DFT results

## MoCl5 adsorbed on Co(0001) precovered with 1 ML H in fcc hollows, coverage 1.19 per nm², intact
vdW-DF2 results
remark: partly dissociated, with a bond stretched by over 18%
shortest Cl-Co bond length between adsorbate and surface: 2.61 Å

## Co(CH3C(CH2)CH3)(tmeda)Cl adsorbed on Al/Co-terminated CoAl(110), tmeda: tetramethylethylenediamine
rev-vdW-DF2 results
remark: a bond is so stretched that an adsorbate may be little more than its pieces
minimum adsorbate–surface Cl–Co distance: 2.32 Å
minimum adsorbate–surface Cl–Al distance: 2.79 Å
longest Co-C bond length in the adsorbate: 2.00 Å
C-H bond length of the adsorbed species: 1.20 Å
longest carbon-carbon bond length in the adsorbate: 1.53 Å
longest C-N bond length in the adsorbate: 1.49 Å

## HCl(ads) on CoSi2(110) with Co/Si termination
rev-vdW-DF2 results
minimum adsorbate–surface Cl–Co distance: 2.54 Å
Cl-H bond length of the adsorbed species: 1.30 Å

## SiHCl2/CoSi(100) adsorption system (Co/Si-terminated, 20.5 Co/nm² preadsorbed), 1.17 nm² cell
rev-vdW-DF2 results
remark: an adsorbed state may be short-lived
minimum adsorbate–surface Cl–Co distance: 2.44 Å
minimum adsorbate–surface Si–Co distance: 2.14 Å
minimum adsorbate–surface H–Co distance: 1.67 Å
longest Cl-Si bond length in the adsorbate: 2.18 Å
Si-H bond length of the adsorbed species: 1.65 Å